Task: estimate the r²SCAN+rVV10 result for the reaction O-H* + SiMe3Cl + H2O → O-SiMe3* + HCl + H2O (first ligand exchange) on α-cristobalite SiO₂(101) with 4.9 single Si-OH groups per nm² (1.63 nm² cell) (remark: not checked against measurements).
Answer: co-adsorption energy of both molecules before reaction (negative if bound) -1.30 eV, reaction energy (from the separated reactants to the separated products) -0.22 eV, reaction energy (from the separated reactants to the separated products, at the best site found) -0.30 eV, reaction energy (from the separated reactants to the adsorbed products, before desorption) -1.13 eV and desorption energy of both gaseous products 0.90 eV

Q: What does rev-vdW-DF2//r²SCAN+rVV10 give for the etch step (*Si)(*SiH)2Si(OH) + H2O(g) + NH3(g) → (*Si)(*SiH)Si(OH)2 + *SiH2 + NH3(g) (H2O breaking the Si-Si chain bond, with NH3 as the proton's relay) on H-Si(110) surface with each top Si atom singly terminated (1.25 nm² cell) (remark: not checked against measurements)?
A: The co-adsorption energy of both molecules before reaction (negative if bound) is -0.92 eV, the reaction energy (from the separated reactants to the separated products) is 0.32 eV, the reaction energy (from the separated reactants to the separated products, at the best site found) is 0.21 eV, the reaction energy (from the separated reactants to the adsorbed products, before desorption) is -0.22 eV and the desorption energy of the gaseous product is 0.54 eV.